We ran PBEsol ΔSCF on r2SCAN+rVV10 geometries on a W atom (bonded to 5 Cl, and to 2 Si and 2 Ti of the surface) of intact adsorbed WCl5 on clean C54-TiSi2(001) (coverage 0.64 per nm²) (remark: not checked against measurements; the thin slab distorts; the surface is metastable, as it has a lower form; at best metastable, as a reacted form is lower; about the mean of a spin-split line; less sure for a transition metal in a compound) and found that its shift in W 4f7/2 core ionisation energy (binding energy plus adsorbate-free surface work function) relative to tungsten attached to 6 F in WF6 gas is -9.64 eV.